Simulation summary

Formula & Space group & Case & Method & Remark & Result \\
\hline
isolated slab with 6 metal-atom layers built from bulk P21/c Hf$_{0.5}$Zr$_{0.5}$O$_2$ in the (001) orientation & - & planes alternating Hf and Zr, 2×1 in-plane supercell, unpassivated, 1 Be substituting Hf plus 1 O vacancy per 53 Å² surface cell, dopants in the second cation layer from the lower-vacuum-level face of the undoped film & PBEsol on r²SCAN+rVV10 geometries & not checked against measurements & solution energy (taking up wurtzite BeO and giving off monoclinic HfO2) 1.465 eV per Be; change on doping in the vacuum-level step (face with the higher vacuum level before doping minus face with the lower vacuum level before doping) -0.43 eV \\
gaseous Rh(acac)(C2H4)2 & - & name: (acetylacetonato)bis(ethylene)rhodium & G0W0@ωB97X-D3(BJ)//ωB97X-D3(BJ) & not checked against measurements & binding energy of occupied level 19 (counted from the highest, with levels of like energy grouped) 15.0 eV; binding energy of occupied level 20 (counted from the highest, with levels of like energy grouped) 15.2 eV; binding energy of occupied level 21 (counted from the highest, with levels of like energy grouped) 15.9 eV; binding energy of occupied level 22 (counted from the highest, with levels of like energy grouped) 16.2 eV; binding energy of occupied level 23 (counted from the highest, with levels of like energy grouped) 16.4 eV; binding energy of occupied level 24 (counted from the highest, with levels of like energy grouped) 17.5 eV \\
gaseous GaH2Et & - & name: ethyldihydridogallium & binary-encounter-Bethe (BEB) theory on G0W0 levels//ωB97X-D3(BJ) & not checked against measurements & electron energy at the peak of the ionization cross section 72 eV \\
one added water molecule, intact or split into two hydroxyls, in amorphous In-Ga oxide (In:Ga = 1:5) & - & at a site beside a void where it rests at charge 0 as two hydroxyls, with O bonded to Ga at 1.94 Å, In at 2.18 Å, In at 2.62 Å, and O bonded to Ga at 2.06 Å, In at 2.15 Å, Fermi level at the conduction band minimum, against water vapour & HSE06 (relaxed in HSE06) & a learned potential made the glass; not checked against measurements, and a related check on crystals missed; without dispersion; one site in one model; includes a lasting rearrangement of the glass & formation energy (charge 0) -0.50 eV \\
Ni3Si & Pm-3m & Rh migration by the vacancy mechanism, on Ni's site, paired with a vacancy of Ni, rich limits set by the pure elements or spontaneous vacancies, ignoring other compounds & r2SCAN & this method missed its lab check; an upper bound; diffusion in real samples may be far faster & activation energy of diffusion with equilibrium vacancies (Ni-rich) 2.63 eV; activation energy of diffusion with equilibrium vacancies (Si-rich) 2.05 eV \\
an O vacancy with added H near the interface of amorphous Al2O3 on β-Ga2O3(-201) & - & 6.0 Å into the β-Ga2O3 from interface 1 & HSE06 & one site in one model; the passivant doesn't stay bonded at the defect; its depth differs with its charge; not checked against measurements & binding energy (positive if bound) relative to interstitial H 4.3 Å into the β-Ga2O3 (Fermi level at the VBM of β-Ga2O3) -0.39 eV; binding energy (positive if bound) relative to interstitial H 4.3 Å into the β-Ga2O3 (Fermi level at mid-gap of β-Ga2O3) -0.39 eV \\
(110)-oriented tungsten with 4.7 × 10¹⁴ hydrogen atoms/cm² added to its bare surface & - & recoil ejection of W from the surface, W launched straight out along the surface normal, E$_{recoil}$ = 11.54 eV, 10×W-W + 2×W-H bonds, 1.11 Å under the highest atom, A = 0.85 nm², T = 0 K, one run & r²SCAN molecular dynamics & - & rise of the W (at 16.19 fs) 0.55 Å; rise of the W (at 31.59 fs) 1.03 Å; rise of the W (at 49.19 fs) 1.53 Å; rise of the W (at 68.99 fs) 2.02 Å; rise of the W (at 93.19 fs) 2.52 Å; rise of the W (at 123.84 fs) 3.03 Å \\
pre-reaction complex of the gas-phase ligand exchange MoH$_2$Cl$_2$ + BH$_3$ → MoH$_3$Cl + BH$_2$Cl & - & spin triplet & ωB97X-D3(BJ) & - & entropy at 298 K and 1 bar relative to the separated reactants -147.0 J/(mol K); Mo-B distance (additional bond between the two reactants) 2.18 Å; Mo-B Mayer bond order (additional bond between the two reactants) 0.59; Mo-H distance (additional bond between the two reactants) 2.26 Å; Mo-H Mayer bond order (additional bond between the two reactants) 0.14; H-B distance (additional bond between the two reactants) 1.28 Å \\
monoclinic ZrO2 & P21/c & Al on Zr's site next to interstitial H, charge +1, spin 1/2, about C1 symmetry, nucleus: H with 1 O at 0.97 Å, part of the defect, 3.08 Å from the atom with the most spin & PBEsol on HSE06 geometries & a lower, rearranged state exists & isotropic ¹H hyperfine coupling a -0.77 MHz; axial ¹H hyperfine coupling b (A∥ = a + 2b) 1.68 MHz; net spin on the atom (in its Voronoi cell) 0.001 electrons \\
a-In–Ga–Zn–O with cation ratio In:Ga:Zn = 3:2:1 & - & O atom (bonded to 3 In at 2.08 to 2.21 Å), quenched sample no. 4, free of defects & LAK on r²SCAN geometries & such values missed their lab check; a learned potential made the glass & quadrupole coupling C_Q of ¹⁷O 5.14 MHz \\
α-cristobalite SiO2(101) with 4.9 single silanols per nm² & - & band of the bend of OH bonded to Si (mixed with the bend of OH bonded to Ga; the lower in wavenumber of 2 such; 2 modes per cell) at the reacting site before the step Ga-O-H* + HfCl4 → Ga-O-HfCl3* + HCl (earlier: GaMe3 binds at O-H and loses Me as CH4, then H2O replaces the grafted group's Me with OH, releasing CH4 (twice)), 1.6 nm² cell & r²SCAN+rVV10 & such values missed their lab check in r2SCAN+rVV10 & harmonic wavenumber of the band's lowest mode 856 cm-1; harmonic wavenumber of the band's highest mode 867 cm-1 \\
gaseous Nb((CH3)3CNH)Br4 & - & - & ωB97X-D3(BJ) & - & dipole moment 5.22 D \\
aluminum arsenide & No. 216 & under (111)[-1-12] shear, all other stress components relaxed & PBEsol & past the first instability in r2SCAN & true shear stress (at 31.5% shear strain) 9.46 GPa \\
indium gallium oxide (amorphous, 1 In per 2 Ga) & - & Ga atom (neighbours O at 1.84, 1.99, 2.12 and 2.15 Å; H at 1.58 Å; nearest metal Ga at 2.94 Å; 1.58 Å from the defect) at an O vacancy holding one H (charge +1; as H on metal; the missing O was bonded to 3 Ga; nearest metals Ga at 1.9 Å, Ga at 2.3 Å, Ga at 2.7 Å, Ga at 2.9 Å and Ga at 2.9 Å) & HSE06 ΔSCF on r²SCAN geometries & not checked against measurements; a learned potential made the glass; without the cell's charged background, about 0.2 eV higher per unit of positive charge & core-level Ga 2p binding-energy shift (relative to its element's mean in the defect-free film) -0.17 eV \\
hydroxyl-terminated monoclinic HfO$_2$ (-111) (terminal OH: 2.3 nm⁻², bridging OH: 2.3 nm⁻², H$_2$O: 2.3 nm⁻²) & - & O atom (bonded to H and C; donating an H bond to O) of intact adsorbed HCOOH, coverage = 0.76/nm2 & r²SCAN ΔSCF on r²SCAN+rVV10 geometries & its lab check passed, but had no case like this; at best metastable, as a reacted form is lower & core-level O 1s binding energy (from the vacuum level of the adsorbate-free surface, calibrated to one measured line) 538.20 eV; core-level O 1s binding-energy shift (relative to the substrate's own line) 3.46 eV; initial-state part of the O 1s shift (relative to the substrate's own line) 2.03 eV; final-state (screening) part of the O 1s shift (relative to the substrate's own line) 1.43 eV \\
gallium arsenide & No. 216 & O on the As sublattice at the Ga-terminated core of the Frank partial dislocation of vacancy character, (111) stacking fault bounded by a 1/3⟨111⟩ partial running along ⟨110⟩, minimum-energy core found, linear defect density 1 per 16.0 Å & r2SCAN & not checked against measurements & transition level above the bulk valence band (+1/-1, in the bulk) 0.72 eV \\